| compound | symmetry | functional | formation energy [eV per atom] |
|---|---|---|---|
| In2MnZr2Se6 | C2/m | DFT-r2SCAN | -1.12 |
| In12Se3S | R-3m | DFT-HSE06 | -0.21 |